DFT results

hydroxylated (-111) surface of monoclinic HfO2 with terminal and bridging OH coverages of 2.3 and 2.3 nm⁻², respectively, reaction O-H* + Hf(NMe2)4 → O-Hf(NMe2)3* + HNMe2 (Hf(NMe2)4 = tetrakis(dimethylamido)hafnium) at a full inhibitor layer of aniline (bound by aniline + OH* → C6H6N* + H2O; 4.6 per nm²), less one molecule per cell,, 1.31 nm² cell
functional: rev-vdW-DF2//r2SCAN+rVV10
remark: not checked against measurements
reaction energy including product desorption, relative to the separated reactants: 1.59 eV